| Crystal | Case | Theory | Remark | Result |
|---|---|---|---|---|
| hydroxylated α-cristobalite SiO2(101) (single silanols, 4.9 OH/nm²) | band of the antisymmetric C-H stretch of CH3 bonded to Hf (2 modes per cell) at the reacting site after the step O-H* + Hf(MeCp)2Me(OMe) → O-Hf(MeCp)Me(OMe)* + MeCpH, slab model with a cell area of 1.6 nm² | DFT-PBEsol | the product may have lower forms | mean bond distance of the stretching bonds 1.106 Å |
| Si0.5Ge0.5(100), with OH on each dimer's Si and H on its Ge, on alternate sides of the row | band of the antisymmetric Mo-O stretch of O bonded to Mo (one mode per cell) at the reacting site after the step O-H* + MoO2Cl2 → O-MoO2Cl* + HCl, 1.2 nm² cell | r²SCAN+rVV10 | one random arrangement of the alloy; the product may have lower forms | mean bond distance of the stretching bonds 1.698 Å; longitudinal Cartesian force constant between the bonded atoms 46.3 eV/Å² |